compound & system & method & remark & result \\
\hline
amorphous In-Ga-Zn oxide (In:Ga:Zn = 1:1:4) & Zn atom (neighbours O at 1.87, 1.97 and 1.97 Å; H at 1.68 Å; nearest metal In at 2.66 Å; 1.68 Å from the defect) at interstitial H (charge -1; as H on metal; nearest metals Zn at 1.7 Å, In at 1.8 Å, Zn at 2.6 Å, Ga at 3.2 Å and Zn at 3.2 Å) & r2SCAN & such values missed their lab check; a learned potential made the glass; usually not the lowest form at this charge & nuclear quadrupole coupling constant C_Q of ⁶⁷Zn -19.7 MHz; asymmetry parameter of the nuclear quadrupole interaction 0.59 \\
amorphous In-Ga-Zn oxide (In:Ga:Zn = 2:2:1) & Zn atom (bonded to 5 O at 1.99 to 2.14 Å), defect-free, quenched sample 5 & LAK on r2SCAN geometries & such values missed their lab check; a learned potential made the glass & nuclear quadrupole coupling constant C_Q of ⁶⁷Zn -12.1 MHz \\
non-crystalline In-Zn oxide of metal composition In:Zn = 1:5 & Zn atom (bonded to 4 O; 3.33 Å from the defect) at an O vacancy (charge 0; the missing O was bonded to 1 In and 3 Zn; nearest metals Zn at 1.7 Å, Zn at 1.8 Å, Zn at 2.1 Å, In at 2.2 Å and Zn at 2.9 Å) & LAK on r2SCAN geometries & such values missed their lab check; a learned potential made the glass; it may ionize in a larger cell & nuclear quadrupole coupling constant C_Q of ⁶⁷Zn 30.5 MHz \\
non-crystalline In-Zn oxide of metal composition In:Zn = 1:3 & Zn atom (bonded to 4 O; 2.34 Å from the defect) at an O vacancy holding one H (charge +1; as H on metal; the missing O was bonded to 1 In and 3 Zn; nearest metals In at 1.9 Å, Zn at 2.0 Å, Zn at 2.0 Å, Zn at 2.3 Å and Zn at 3.4 Å) & HSE06 on r2SCAN geometries & such values missed their lab check; a learned potential made the glass; includes a lasting rearrangement of the glass & nuclear quadrupole coupling constant C_Q of ⁶⁷Zn 23.8 MHz \\
low-density amorphous InGaZnO4 (5.24 g/cm³) & Zn atom (bonded to 5 O at 2.00 to 2.27 Å) (the lower in coupling of 2 such), defect-free quenched configuration #6 & r2SCAN & such values missed their lab check; a learned potential made the glass & nuclear quadrupole coupling constant C_Q of ⁶⁷Zn -10.6 MHz; asymmetry parameter of the nuclear quadrupole interaction 0.82 \\
amorphous indium gallium zinc oxide with an atomic ratio of In:Ga:Zn = 1:3:6 & Zn atom (bonded to 5 O; 2.70 Å from the defect) at an O vacancy holding one H (charge -1; as H on metal; the missing O was bonded to 1 Ga and 2 Zn; nearest metals Ga at 1.5 Å, Zn at 1.7 Å, Zn at 1.8 Å, Zn at 2.7 Å and Ga at 3.3 Å) & LAK on r2SCAN geometries & such values missed their lab check; a learned potential made the glass; metals trap two of the electrons, and in HSE06 such forms are almost never as stable as charge +1 & nuclear quadrupole coupling constant C_Q of ⁶⁷Zn 19.9 MHz \\
amorphous In-Ga-Zn oxide (In:Ga:Zn = 1:1:2) & Zn atom (bonded to 4 O; 2.91 Å from the defect) at an O vacancy holding one H (charge -1; as H on metal; the missing O was bonded to 1 Ga and 2 Zn; nearest metals Zn at 1.6 Å, Zn at 1.9 Å, Ga at 2.0 Å, Zn at 2.9 Å and Ga at 3.3 Å) & HSE06 on r2SCAN geometries & such values missed their lab check; a learned potential made the glass; it may ionize in a larger cell; metals trap two of the electrons, and in HSE06 such forms are almost never as stable as charge +1 & nuclear quadrupole coupling constant C_Q of ⁶⁷Zn -27.8 MHz \\
non-crystalline In-Zn oxide of metal composition In:Zn = 1:1 & Zn atom (bonded to 4 O at 1.87 to 2.09 Å), defect-free quenched configuration #3 & r2SCAN & such values missed their lab check; a learned potential made the glass & nuclear quadrupole coupling constant C_Q of ⁶⁷Zn -25.3 MHz; asymmetry parameter of the nuclear quadrupole interaction 0.65 \\
amorphous indium gallium zinc oxide with an atomic ratio of In:Ga:Zn = 1:4:1 & Zn atom (bonded to 5 O at 1.91 to 2.41 Å), defect-free quenched configuration #1 & r2SCAN & such values missed their lab check; a learned potential made the glass; the sign means little, as η is near 1 & nuclear quadrupole coupling constant C_Q of ⁶⁷Zn -24.1 MHz; asymmetry parameter of the nuclear quadrupole interaction 0.96 \\
amorphous Ga-Zn oxide (Ga:Zn = 2:1) & Zn atom (bonded to 4 O at 1.84 to 2.05 Å), defect-free, quenched sample 2 & LAK on r2SCAN geometries & such values missed their lab check; a learned potential made the glass & nuclear quadrupole coupling constant C_Q of ⁶⁷Zn 31.5 MHz \\
amorphous indium gallium zinc oxide with an atomic ratio of In:Ga:Zn = 3:1:2 & Zn atom (bonded to 4 O; 3.32 Å from the defect) at interstitial H (charge -1; as a hydroxyl; nearest metals Zn at 2.5 Å, Ga at 2.9 Å, In at 2.9 Å, Ga at 2.9 Å and In at 3.0 Å) & LAK on r2SCAN geometries & such values missed their lab check; a learned potential made the glass; it may ionize in a larger cell; metals trap two of the electrons, and in HSE06 such forms are almost never as stable as charge +1 & nuclear quadrupole coupling constant C_Q of ⁶⁷Zn 33.3 MHz \\
amorphous indium gallium zinc oxide with an atomic ratio of In:Ga:Zn = 4:2:3 & Zn atom (bonded to 4 O; 3.40 Å from the defect) at an O vacancy (charge 0; the missing O was bonded to 3 In and 1 Zn; nearest metals Zn at 1.8 Å, In at 2.1 Å, In at 2.6 Å, In at 2.7 Å and Ga at 3.1 Å) & HSE06 on r2SCAN geometries & such values missed their lab check; a learned potential made the glass & nuclear quadrupole coupling constant C_Q of ⁶⁷Zn 24.2 MHz \\
amorphous In-Ga-Zn oxide (In:Ga:Zn = 3:1:1) & Zn atom (bonded to 4 O; 3.30 Å from the defect) at an O vacancy (charge +2; the missing O was bonded to 2 In, 1 Ga and 1 Zn; nearest metals Zn at 2.1 Å, In at 2.4 Å, Ga at 2.5 Å, In at 2.7 Å and Zn at 3.3 Å) & LAK on r2SCAN geometries & such values missed their lab check; a learned potential made the glass; includes a lasting rearrangement of the glass & nuclear quadrupole coupling constant C_Q of ⁶⁷Zn 20.1 MHz \\
amorphous In-Ga-Zn oxide (In:Ga:Zn = 2:1:1) & Zn atom (bonded to 4 O; 3.05 Å from the defect) at interstitial H (charge -1; as H on metal; nearest metals In at 1.8 Å, In at 2.3 Å, Zn at 2.4 Å, Zn at 3.0 Å and Zn at 3.1 Å) & r2SCAN & such values missed their lab check; a learned potential made the glass; usually not the lowest form at this charge & nuclear quadrupole coupling constant C_Q of ⁶⁷Zn -19.4 MHz; asymmetry parameter of the nuclear quadrupole interaction 0.58 \\
amorphous indium gallium zinc oxide with an atomic ratio of In:Ga:Zn = 2:1:3 & Zn atom (bonded to 4 O; 3.46 Å from the defect) at an O vacancy holding one H (charge +1; as H on metal; the missing O was bonded to 1 In and 2 Zn; nearest metals Zn at 2.0 Å, Zn at 2.2 Å, In at 2.5 Å, Zn at 3.0 Å and In at 3.1 Å) & LAK on r2SCAN geometries & such values missed their lab check; a learned potential made the glass & nuclear quadrupole coupling constant C_Q of ⁶⁷Zn -26.3 MHz \\
amorphous indium gallium zinc oxide with an atomic ratio of In:Ga:Zn = 2:1:2 & Zn atom (bonded to 4 O at 1.91 to 2.07 Å), defect-free quenched configuration #2 & HSE06 on r2SCAN geometries & such values missed their lab check; a learned potential made the glass; the sign means little, as η is near 1 & nuclear quadrupole coupling constant C_Q of ⁶⁷Zn 18.9 MHz \\
non-crystalline Ga-Zn oxide of metal composition Ga:Zn = 5:1 & Zn atom (bonded to 4 O; 3.69 Å from the defect) at interstitial H (charge -1; as H on metal; nearest metals Ga at 1.6 Å, Ga at 2.5 Å, Ga at 2.8 Å, Ga at 3.0 Å and Ga at 3.3 Å) & r2SCAN & such values missed their lab check; a learned potential made the glass; usually not the lowest form at this charge & nuclear quadrupole coupling constant C_Q of ⁶⁷Zn 26.9 MHz; asymmetry parameter of the nuclear quadrupole interaction 0.58 \\
amorphous In-Ga-Zn oxide (In:Ga:Zn = 1:3:2) & Zn atom (bonded to 4 O; 3.96 Å from the defect) at an O vacancy (charge 0; the missing O was bonded to 3 Ga; nearest metals Ga at 1.4 Å, Ga at 1.7 Å, Ga at 1.9 Å, Zn at 3.5 Å and Zn at 3.5 Å) & LAK on r2SCAN geometries & such values missed their lab check; a learned potential made the glass & nuclear quadrupole coupling constant C_Q of ⁶⁷Zn -11.8 MHz \\
amorphous In-Ga-Zn oxide (In:Ga:Zn = 5:1:6) & Zn atom (bonded to 4 O; 3.28 Å from the defect) at interstitial H (charge -1; as H on metal; nearest metals Ga at 1.6 Å, Ga at 2.4 Å, Zn at 2.4 Å, Zn at 2.9 Å and In at 3.2 Å) & r2SCAN & such values missed their lab check; a learned potential made the glass; usually not the lowest form at this charge & nuclear quadrupole coupling constant C_Q of ⁶⁷Zn 21.4 MHz; asymmetry parameter of the nuclear quadrupole interaction 0.42 \\
amorphous indium gallium zinc oxide with an atomic ratio of In:Ga:Zn = 1:2:1 & Zn atom (bonded to 5 O; to 4 O without the defect; 2.32 Å from the defect) at interstitial H (charge +1; as a hydroxyl; nearest metals Zn at 2.3 Å, Ga at 2.5 Å, In at 2.7 Å, Zn at 2.8 Å and Ga at 3.0 Å) & HSE06 on r2SCAN geometries & such values missed their lab check; a learned potential made the glass; includes a lasting rearrangement of the glass; the sign means little, as η is near 1 & nuclear quadrupole coupling constant C_Q of ⁶⁷Zn -22.8 MHz \\
non-crystalline In-Zn oxide of metal composition In:Zn = 1:2 & Zn atom (bonded to 4 O; 3.30 Å from the defect) at an O vacancy (charge 0; the missing O was bonded to 2 In and 3 Zn; nearest metals Zn at 2.0 Å, In at 2.0 Å, Zn at 2.1 Å, In at 2.2 Å and Zn at 2.5 Å) & HSE06 on r2SCAN geometries & such values missed their lab check; a learned potential made the glass; it may ionize in a larger cell & nuclear quadrupole coupling constant C_Q of ⁶⁷Zn -22.6 MHz \\
non-crystalline Ga-Zn oxide of metal composition Ga:Zn = 1:2 & Zn atom (bonded to 4 O; 3.69 Å from the defect) at an O vacancy (charge 0; the missing O was bonded to 4 Zn; nearest metals Zn at 1.5 Å, Zn at 1.5 Å, Zn at 1.8 Å, Ga at 2.9 Å and Zn at 3.0 Å) & r2SCAN & such values missed their lab check; a learned potential made the glass; the sign means little, as η is near 1 & nuclear quadrupole coupling constant C_Q of ⁶⁷Zn 22.3 MHz; asymmetry parameter of the nuclear quadrupole interaction 0.95 \\
amorphous In-Ga-Zn oxide (In:Ga:Zn = 5:1:3) & Zn atom (bonded to 4 O; 2.67 Å from the defect) at interstitial H (charge -1; as a hydroxyl; nearest metals Zn at 2.7 Å, In at 2.8 Å, In at 2.8 Å, In at 2.8 Å and Zn at 2.9 Å) & r2SCAN & such values missed their lab check; a learned potential made the glass; it may ionize in a larger cell; metals trap two of the electrons, and in HSE06 such forms are almost never as stable as charge +1; includes a lasting rearrangement of the glass; the sign means little, as η is near 1 & nuclear quadrupole coupling constant C_Q of ⁶⁷Zn 16.3 MHz; asymmetry parameter of the nuclear quadrupole interaction 0.93 \\
non-crystalline In-Zn oxide of metal composition In:Zn = 5:1 & Zn atom (bonded to 4 O at 1.93 to 2.07 Å), defect-free quenched configuration #2 & r2SCAN with semicore states & such values missed their lab check; a learned potential made the glass; the sign means little, as η is near 1 & nuclear quadrupole coupling constant C_Q of ⁶⁷Zn 20.8 MHz \\